At the DFT (PBEsol) level, the (001) surface of PdNi₂Sn₄ intermetallic (C2/m) (5.1 Å film) shows a work function of 4.41 eV.
According to r2SCAN meta-GGA, the (101) surface of Hf₂PdH₂ (hafnium palladium hydride) (I4/mmm) (6.1 Å film) has a work function of 3.44 eV.
At the HSE12 level, the (101̄0) surface of MgSc₂Hf intermetallic (R3̄m) (4.6 Å film) shows a work function of 3.55 eV.
According to HSE06 hybrid DFT, the (101) surface of ZrNb₂N (zirconium niobium nitride) (P4/nmm) (9.4 Å film) has a work function of 3.72 eV.
At the r2SCAN meta-GGA level, the (100) surface of W₂Pt₄Ni₃ intermetallic (C2/m) (8.1 Å film) shows a work function of 4.28 eV.
According to DFT-LDA, the (101) surface of Y₃AgZn₂ intermetallic (P4/mmm) (13.4 Å film) has a work function of 3.57 eV.
According to HSE06 hybrid DFT, the (001) surface of LaZn₂In intermetallic (Pmma) (7.7 Å film) has a work function of 3.54 eV.
At the HSE12 level, the (101̄0) surface of Ta₂Ni₃Ge (tantalum nickel germanide) (P6₃/mmc) (4.2 Å film) shows a work function of 4.06 eV.
According to DFT (PBEsol), the (110) surface of MoIr₂Al intermetallic (P4/mmm) (6.0 Å film) has a work function of 4.90 eV.
At the DFT-LDA level, the (010) surface of Ag2Cu3In (Cm) (4.6 Å film) shows a work function of 4.60 eV.
According to DFT (PBEsol), a film with its surfaces parallel to the (010) planes of Nb₃Ru intermetallic (about 9 Å thick ({110} on the underlying cubic axes)) has a work function of 4.52 eV.
According to HSE06 hybrid DFT, Bi incorporated on the Se sublattice in a sheet of AgScP₂Se₆ (1 in 18) (remark: doubtful) has a work function of 5.07 eV.